DFT results

Si impurity at the Sigma 3 (112) symmetric tilt boundary about [1-10] in bcc Mo, 0.73 nm² per solute atom
functional: r2SCAN
remark: only its sign was checked against measurements
change in ideal work of separation per segregant atom, Rice-Wang thermodynamic model, segregant remaining at its as-fractured site (negative if embrittling): -1.22 eV
change in work of separation per unit area (solute left in its as-cleaved position): -0.27 J m⁻²